Compound & Functional & Result \\
\hline
junction between Ge0.90625Si0.09375 and Ge0.25Si0.75, strained to Ge0.25Si0.75 (001) & HSE06 with spin–orbit coupling & electron barrier from Ge0.90625Si0.09375 into Ge0.25Si0.75 -0.298 eV; hole barrier from Ge0.90625Si0.09375 into Ge0.25Si0.75 0.685 eV; calculated Eg(Si0.09375Ge0.90625) 0.634 eV; calculated Eg(Si0.75Ge0.25) 1.020 eV \\
junction between GaAs and Al0.25Ga0.75As0.4375P0.5625, strained to GaAs (110) & HSE06 with spin–orbit coupling & electron barrier from GaAs into Al0.25Ga0.75As0.4375P0.5625 0.283 eV; hole barrier from GaAs into Al0.25Ga0.75As0.4375P0.5625 0.329 eV; calculated Eg(GaAs) 1.304 eV; calculated Eg(Al0.25Ga0.75As0.4375P0.5625) 1.915 eV \\
junction between In0.125Ga0.875As0.625P0.375 and AlP0.25As0.75, strained to GaAs (001) & HSE06 with spin–orbit coupling & electron barrier from In0.125Ga0.875As0.625P0.375 into AlP0.25As0.75 -0.088 eV; hole barrier from In0.125Ga0.875As0.625P0.375 into AlP0.25As0.75 0.543 eV; calculated Eg(In0.125Ga0.875As0.625P0.375) 1.486 eV; calculated Eg(AlAs0.75P0.25) 1.941 eV \\
junction between In0.125Al0.0625Ga0.8125As0.125Sb0.875 and In0.375Al0.625As0.1875Sb0.8125, strained to InP0.8125Sb0.1875 (110) & HSE06 with spin–orbit coupling & electron barrier from In0.125Al0.0625Ga0.8125As0.125Sb0.875 into In0.375Al0.625As0.1875Sb0.8125 0.128 eV; hole barrier from In0.125Al0.0625Ga0.8125As0.125Sb0.875 into In0.375Al0.625As0.1875Sb0.8125 0.144 eV; calculated Eg(In0.125Al0.0625Ga0.8125As0.125Sb0.875) 0.645 eV; calculated Eg(In0.375Al0.625As0.1875Sb0.8125) 0.917 eV \\
junction between GaAs and In0.0625Al0.3125Ga0.625As0.875P0.125, strained to GaAs (001) & HSE06 with spin–orbit coupling & electron barrier from GaAs into In0.0625Al0.3125Ga0.625As0.875P0.125 0.245 eV; hole barrier from GaAs into In0.0625Al0.3125Ga0.625As0.875P0.125 0.218 eV; calculated Eg(GaAs) 1.304 eV; calculated Eg(In0.0625Al0.3125Ga0.625As0.875P0.125) 1.767 eV \\
junction between Hg0.5Zn0.5S0.0625Se0.9375 and Mg0.625Zn0.375Se, strained to InP (001) & HSE06 with spin–orbit coupling & electron barrier from Hg0.5Zn0.5S0.0625Se0.9375 into Mg0.625Zn0.375Se 1.296 eV; hole barrier from Hg0.5Zn0.5S0.0625Se0.9375 into Mg0.625Zn0.375Se 0.737 eV; calculated Eg(Hg0.5Zn0.5S0.0625Se0.9375) 0.876 eV; calculated Eg(Zn0.375Mg0.625Se) 2.909 eV \\
junction between Al0.75In0.25P and GaAs, strained to GaAs (110) & HSE06 with spin–orbit coupling & electron barrier from Al0.75In0.25P into GaAs -0.005 eV; hole barrier from Al0.75In0.25P into GaAs -0.845 eV; calculated Eg(In0.25Al0.75P) 2.154 eV; calculated Eg(GaAs) 1.304 eV \\
junction between β-Ga2O3 and β-Ga0.75Al1.25O3, strained to β-Al0.5Ga1.5O3 (010) & a dielectric-dependent hybrid with spin–orbit coupling & electron barrier from β-Ga2O3 into β-Ga0.75Al1.25O3 1.328 eV; calculated Eg(β-Ga2O3) 5.159 eV; calculated Eg(β-Ga0.75Al1.25O3) 6.528 eV \\